| crystal | symmetry | case | method | remark | result | measured |
|---|---|---|---|---|---|---|
| MoReTe4 | P-6m2 | - | PET-OMAD-S (machine-learned potential) | doubtful: it includes the strain energy of another functional's geometry | formation energy 0.01 eV/atom | - |
| monoclinic MoPtS4 | P2/m, monoclinic | - | LDA | - | formation energy -0.59 eV/atom | - |
| cubic F7FeLi4 | F-43m, cubic | - | PBE | - | ρ_calc 2.430 g cm⁻³; average nearest-neighbor distance 1.861 Å; unit-cell parameter a 8.397 Å; Fe-site bond length averaged over the 6 nearest neighbours 1.983 Å | - |
| orthorhombic LiNa5S6 | Amm2, orthorhombic | (001) in-plane biaxial strain of -2.25% | PBE | - | hole effective mass (harmonic mean over directions) 0.947 m_e; strain energy per atom 3.899 meV/atom; mean in-plane stress σ∥ (positive = tensile) -1.320 GPa | - |
| rhombohedral CNbSiTi | R3m, rhombohedral | - | PBE | doubtful: it includes the strain energy of another functional's geometry | formation energy -0.61 eV/atom | - |
| tetragonal ordered Sn0.1Si0.9 | I-4m2, tetragonal | - | PBE | - | lowest optical phonon frequency at Γ (imaginary shown as negative) 71.02 cm⁻¹ | - |
| rocksalt scandium(III) nitride | - | (001) in-plane biaxial strain of -1.5% | PBE | - | strain energy per atom 7.439 meV/atom; mean in-plane stress σ∥ (positive = tensile) -7.123 GPa | - |
| rhombohedral ordered Mg0.5Zn0.5O | R3m, rhombohedral | (0001) in-plane biaxial strain of -4.5% | PBE | - | unit-cell parameter a 3.123 Å; cell parameter along the c axis 16.41 Å; ρ_calc 4.372 g cm⁻³; average nearest-neighbor distance 1.955 Å; distance from zinc to the closest atom in its first coordination shell 1.975 Å; maximum first-shell Zn–neighbour separation r_max 1.979 Å | - |
| monoclinic HfS3Se5Sn3 | Pm, monoclinic | (001) in-plane biaxial strain of -2.25% | PBE+D3(BJ) | - | strain energy per atom 10.36 meV/atom; mean in-plane stress σ∥ (positive = tensile) -3.031 GPa | - |
| hexagonal N2NbV | P-62m, hexagonal | - | PET-OMAD-S (machine-learned potential) | - | GH 202.3 GPa; E_Hill 497.0 GPa; maximum phonon frequency at Γ (simulation cell) 692.2 cm⁻¹; energy relative to the P-6 ordering -4.487 meV/atom | - |
| BiSb3Se3Te3 | - | sheet, +3% uniaxial strain in its plane, at right angles to a shortest lattice vector | r²SCAN | - | theoretical minimum direct energy gap 1.135 eV | - |
| rhombohedral LaAlO3 | R-3c | +3% uniaxial strain along [0001] | PBEsol | - | unit-cell parameter a 5.323 Å; cell parameter along the c axis 13.44 Å; ρ_calc 6.463 g cm⁻³; average nearest-neighbor distance 2.023 Å; distance from lanthanum to the closest atom in its first coordination shell 2.476 Å; maximum first-shell La–neighbour separation r_max 2.847 Å | unstrained LaAlO3 (perovskite, R-3c): a = 3.778 Å (pseudocubic one-formula cell), density 6.532 g/cm³ (from unit-cell volume) |